{"formula": "titanium replacing silicon at a (112)[1-10] symmetrical tilt boundary in C11b MoSi2", "case": "GB solute coverage = 1.22 atoms nm⁻²", "xc": "RPBE", "remark": "not checked against measurements", "segregation energy relative to the equivalent site in bulk MoSi2 (negative if bound), most stable site [eV]": -1.30}